First-principles data

compound  space group  case  functional  remark  result
Cu₃Mo  P3  -  r²SCAN  -  calculated density 9.45 g/cm^3; signed distance to the hull of all other phases (positive above) 45 meV atom⁻¹; crystal binding energy relative to isolated atoms 4.28 eV per atom; density of states at the Fermi energy 0.38 per eV per atom
WNi₂O₅  P-1  -  r2SCAN+U  -  maximum local magnetic moment 1.69 μB; magnetic polarization J 0.00 T; energy gain of the FM state over the most stable alternative spin configuration -6 meV per magnetic atom
SnCa₄O₅  C2/m  -  r²SCAN  -  net spin moment 0.00 Bohr magnetons per atom
Ta₂ON₂  P31m  -  r²SCAN  -  net spin moment 0.00 Bohr magnetons per atom
IrSnO₄  P2/m  -  r2SCAN+rVV10  -  calculated density 9.23 g/cm^3; signed distance to the hull of all other phases (positive above) 11 meV atom⁻¹; crystal binding energy relative to isolated atoms 5.20 eV per atom; density of states at the Fermi energy 0.24 per eV per atom
Re3Se4F  P-1  -  r2SCAN+rVV10  -  atomic volume 20.2 Å3/atom
Mg3SbP  P21212  -  r2SCAN+rVV10  -  net spin moment 0.00 Bohr magnetons per atom
CuLa₂SrO₅  C2/m  -  r²SCAN  -  ΔE_f -2.80 eV per atom
TeF₄  P4₁  -  r2SCAN+rVV10  -  calculated bandgap energy 5.05 eV
FeLi₂P₄O₁₂  Pnma  -  HSE  the magnetic order is undecided  maximum local magnetic moment 3.45 μB; magnetic polarization J 0.00 T; energy gain of the FM state over the most stable alternative spin configuration -1 meV per magnetic atom
AlPtO₂ (01-12) surface  R-3m  -  r²SCAN  -  work function Φ 4.76 eV
SnNiCaN₂  Cc  -  the learned potential PET-OMATPES, at its own relaxed structure and not DFT's  -  MLIP-relaxed volume 14.58 Å3/atom; E_f (MLIP energies, MLIP-relaxed geometries) -0.124 eV per atom; energy relative to competing phases from a machine-learning potential at its own optimized geometries 376 meV atom⁻¹
Al₄BeRh₅  P4/mmm  -  PBEsol+DMFT at 600 K with a fixed double counting  -  magnetic-ion character at the poorer band edge in DMFT, set to 0 if gapless or if a wide band determines the gap 0.00 %
Mn2Ti3N5  P4/mmm  -  r²SCAN  -  atomic volume 9.4 Å3/atom
ScFe4B  P6/mmm  -  r²SCAN  -  atomic volume 12.3 Å3/atom
Rb2NiSe3  Cmcm  -  r²SCAN  -  calculated density 4.28 g/cm^3; signed distance to the hull of all other phases (positive above) 7 meV atom⁻¹; crystal binding energy relative to isolated atoms 3.17 eV per atom
NiIn2GeO6  C2221  -  r2SCAN+U  -  calculated density 6.31 g/cm^3; signed distance to the hull of all other phases (positive above) 30 meV atom⁻¹
ScLaC₂  C2/m  -  PET-MAD, harmonic, on a structure that the potential relaxed and DFT didn't  -  lowest Γ-point optical phonon frequency from a machine-learned potential (negative if imaginary) 76 cm^-1; ω_max(Γ) (MLIP, no LO-TO splitting) 1546 cm^-1; lowest phonon frequency at cell-doubling wavevectors from a machine-learning potential (negative if imaginary) 41 cm^-1; MLIP minimum phonon frequency ω_min (negative if imaginary, otherwise 0) 0 cm^-1; highest phonon frequency from a machine-learned interatomic potential 1546 cm^-1; ⟨ω_ph⟩ (ML potential) 311 cm^-1
CaZn3Fe8O16  C2  -  HSE  -  ΔE_f -1.79 eV per atom
CoMg₂Se₃  Pmm2  -  r2SCAN+rVV10  -  calculated density 4.66 g/cm^3; signed distance to the hull of all other phases (positive above) 37 meV atom⁻¹; crystal binding energy relative to isolated atoms 3.83 eV per atom; density of states at the Fermi energy 0.05 per eV per atom
La2MnAlSi2  P-3m1  (10-13) surface  r²SCAN  -  γ_surf 1.08 J/m2
HfIn₂O₅  P1  -  r²SCAN  -  atomic volume 12.5 Å3/atom
Bi3O2SeSCl  I4mm  -  HSE  -  bulk modulus calculated with the HSE06 hybrid functional 48 GPa; HSE06 shear modulus G 20 GPa; HSE06 Young's modulus 54 GPa
VSc₂Te₅  P-3m1  -  r2SCAN+rVV10  -  ΔE_f -1.02 eV per atom